- TaW2Ga4 (space group C2/m): DFT-r2SCAN (remark: doubtful: a label or description may not fit the structure that was computed) volume 16 Å3/atom
- wolframite-type magnesium molybdate (001), 7.3 Å film: DFT-r2SCAN VBM depth below vacuum 7.4 eV